At the DFT-LDA level, columnar-ordered B-substituted wurtzite AlN (B on 16.7% of cation sites, filled columns parallel to the c axis) (stress-free Al40B8N48 supercell, coherent polarization reversal via the layered hexagonal structure) shows a c-axis spontaneous polarization, half the polarization change on switching of 142.0 μC/cm².

At the DFT (PBEsol) level, Si at the coincidence interface of Mo(110) with Ti-terminated TiN(111) (one solute atom per 0.98 nm², matched at 14:13 surface cells, rotated by 0.8°, TiN strained by 0.2% and -2.7%) (remark: the same calculation in r2SCAN missed its lab check; an idealized interface, with no sites tried inside the TiN) shows a free-surface minus interface segregation energy per solute atom (Rice-Wang, negative = embrittling), with the solute on the Mo fracture surface of -0.67 eV.

At the r2SCAN+rVV10 level, the reaction C2H5S* → C2H4 + SH* at a full inhibitor layer of diethyl sulfide (bound by Et2S → C2H5S* + C2H5*; 2.6 per nm²) on clean Mo(110) surface (surface cell area 1.54 nm²) (remark: the reference surface relaxed to a lower form; the saddle may be that of another motion) shows a lower limit of the transition-state imaginary frequency of 856 cm⁻¹.

At the DFT (r2SCAN) level, an extra Ag atom in amorphous TaB2 (relaxed from the largest voids, mean over sites) (remark: not checked against measurements; a learned potential made the glass) shows a solution energy referenced to bulk Ag of 2.93 eV.